With r²SCAN, we obtain for an O atom (bonded to 2 In, 1 Ga and 1 Zn; 3.91 Å from the defect) at an O vacancy holding one H (charge +1; as H on metal; the missing O was bonded to 2 Ga and 1 Zn; nearest metals Ga at 1.7 Å, Zn at 1.8 Å, Ga at 2.1 Å, Zn at 3.6 Å and In at 3.6 Å) in a-InGaZnO4 model prepared by cooling at 3 K/ps (remark: such values missed their lab check; a learned potential made the glass; includes a lasting rearrangement of the glass) an electric quadrupole coupling constant C_Q of the O-17 nucleus of -2.33 MHz and a ηQ of 0.72.